| Formula | Case | Functional | Remark | Result |
|---|---|---|---|---|
| CpMo(CO)2NO/N2H4 thermal ALD process for Mo on Mo(111) | doses: 10 Pa for 2 s then 100 Pa for 10 s, with 5 s purges | a mean-field microkinetic model on optB88-vdW//rev-vdW-DF2 (worse than guessing on published processes) | this model missed its lab check; the precursor already loosens a ligand as it lands; the model has no sink for the precursor's carbon, so any that stays limits growth; saturation is unsure, as dense layers rebuild the surface; no growth of Mo, with solid MoO2 favoured; that may be false, as this functional puts deposition too far uphill | net number of Mo atoms deposited per unit area per cycle at 300 °C 0.00 atoms/nm² |
| thermally activated (plasma-free) ALD of Mo5Si3 on Mo5Si3(110) with Si termination, exposures in the order MoCl4, SiCl4, H2 | doses: 10 Pa for 2 s then 100 Pa for 10 s then 100 Pa for 10 s, with 5 s purges | a mean-field microkinetic model on RPBE//rev-vdW-DF2 (worse than guessing on published processes) | this model missed its lab check; some by-products' volatility is assumed; etching; that may be false, as this functional puts deposition too far uphill | net number of Mo atoms deposited per unit area per cycle at 400 °C -0.28 atoms/nm²; net number of Si atoms deposited per unit area per cycle at 400 °C -0.17 atoms/nm² |
| thermal ALD MoSi2 (substrate: hexagonal MoSi2(10-11), termination: Si, pulse order: Mo(CO)6, SiH3CH3) | doses: 10 Pa for 2 s then 100 Pa for 10 s, with 5 s purges | a mean-field microkinetic model on optB88-vdW//rev-vdW-DF2 (worse than guessing on published processes) | this model missed its lab check; the model has no sink for the precursor's carbon, so any that stays limits growth; saturation is unsure, as dense layers rebuild the surface; no growth of MoSi2, with solid SiC favoured; that may be false, as this functional puts deposition too far uphill | net number of Mo atoms deposited per unit area per cycle at 200 °C 0.00 atoms/nm²; net number of Si atoms deposited per unit area per cycle at 200 °C 0.00 atoms/nm² |